Calculated properties

| Compound | Symmetry | Method | Result |
|---|---|---|---|
| Ca5V3O12Cl | P63/m | r²SCAN | average Bader volume per Ca atom 12.3 Å^3; average Bader volume per V atom 7.4 Å^3; average Bader volume per O atom 15.6 Å^3; average Bader volume per Cl atom 29.2 Å^3 |
| MnInVF6 | C2 | r2SCAN+U | second-order elastic constant C44 10.0 GPa; second-order elastic constant C55 9.3 GPa; second-order elastic constant C66 11.6 GPa; second-order elastic constant C15 3.1 GPa; second-order elastic constant C25 -4.3 GPa; second-order elastic constant C35 -0.6 GPa |
| CsMnScSe3 | Cmcm, #63 | r2SCAN+rVV10 | DOS effective mass md* of the conduction band 3.0 m_e; conduction band effective density of states Nc at 300 K 1.3e+20 cm^-3; separation between the lowest conduction band and the next one of the same spin 0.08 eV; hole effective mass 4.0 m_e; DOS effective mass m*_DOS (holes) 7.8 m_e; effective density of states for holes at T = 300 K 5.5e+20 cm^-3 |
| O8V3Zn2 | C2/m, #12 | r2SCAN+U | K/G 3.43; longitudinal sound velocity 6.68 km s⁻¹; transverse acoustic velocity 3.06 km s⁻¹; vm 3.45 km s⁻¹; Debye temperature θD 467 K; lower limit of lattice thermal conductivity 1.5 W/(m K) |
| LaNi2As2 | P4/nmm | r²SCAN | modulus of rigidity 58.1 GPa; modulus of elasticity in tension 151 GPa; Poisson's ratio σ 0.30; mass per unit volume 7.92 g/cm³; bulk modulus −V(∂P/∂V) 124 GPa; Ranganathan–Ostoja-Starzewski anisotropy index 0.09 |
| W2CoRh | P4/mmm | r²SCAN | DOS at EF 0.45 per eV per atom |
| CaIn9Ir2 | P6/mmm, #191 | r²SCAN | CIE L* 83; a* coordinate in CIELAB color space 0.00; CIELAB b* 1; chroma C* 1 |
| Ca4P4Si | P-43n, #218 | r²SCAN | average Bader charge of Ca 1.45 e; average Bader charge of Si 1.90 e; average Bader charge of P -1.93 e |
| Ag6CaLa2 | P6/mmm, #191 | r²SCAN | reflectance (λ = 450 nm) 49 %; reflectance (λ = 550 nm) 62 %; reflectance (λ = 633 nm) 68 %; reflectance (λ = 650 nm) 69 % |
| Pd2OF3 | Pm | r²SCAN | DOS at EF 0.10 per eV per atom |
| IrNiZnZr | I-4m2, #119 | r²SCAN | Zr 4d orbital occupancy per atom 3.3; mean energy of the filled zirconium 4d states measured from the Fermi level -3.02 eV; Ni 3d orbital occupancy per atom 8.9; mean energy of the filled nickel 3d states measured from the Fermi level -2.01 eV; Ir 5d orbital occupancy per atom 8.2; mean energy of the filled iridium 5d states measured from the Fermi level -2.99 eV |
| Ruddlesden-Popper Ba2SnO4 | I4/mmm | r2SCAN shifted to the HSE06 gap | refractive index in the long-wavelength limit 1.94; optical dielectric constant 3.78; refractive index at 589 nm 1.98; long-wavelength refractive-index anisotropy 0.039; Δn at 589 nm 0.043; Abbe number Vd 36 |